First-principles data

clean TiN(100), C atom (bonded to O and Ru) of intact adsorbed tricarbonyl(2,3-dimethylbutadiene)ruthenium, coverage = 0.86/nm2 by r2SCAN+rVV10 => C–O bond length 1.17 angstrom, C–Ru bond length 1.88 angstrom, vertical distance above the highest heavy atom of the adsorbate-free surface 2.9 angstrom
hydrogen at the Σ17 (530)[001] symmetric tilt boundary of bcc Mo, most favorable segregation site, 1 solute per 0.87 nm² by r2SCAN => shortest H-Mo distance from the solute 1.97 angstrom, Bader charge of the H solute -0.49 e, H solute Voronoi volume 10.0 Å^3
sp²-bonded a-BN, reaction B-N + H2 → B-H + H-N of one molecule with one B-N bond, molecular precursor state for attack at B bonded to 3 N, leaving N bonded to 3 B at 102° and 143° to the target bond, a single 1.48 Å bond selected for low TS energy by r2SCAN+rVV10 (remark: the glass is a bond-switching model) => Bader charge on the attacked B atom 2.28 e, q_Bader(leaving N) -2.26 e, Bader charge of the molecule's attacking hydrogen -0.03 e, Bader charge of the transferred hydrogen 0.02 e
the reaction CH2OH* → CHOH* + H* on Ir(111) by r2SCAN+rVV10//rev-vdW-DF2 (remark: not checked against measurements) => reaction energy for separately adsorbed reactants and products -0.33 eV